First-principles data

HSE06 gives Zn2GeSiP4 (space group I-4, no. 82) a calculated band gap of 1.9 eV. PBEsol predicts that a (221)-oriented Ta2CrB2 surface (space group P4/mbm, no. 127) (no spin) has a surface energy of 4.0 J/m2. r2SCAN predicts that the (101) surface of Cd2ZnO3 (space group Imm2) has a surface energy of 1.2 J/m2. r2SCAN predicts that the (010) surface of NbSi (space group Cmcm) has a surface energy of 1.7 J/m2.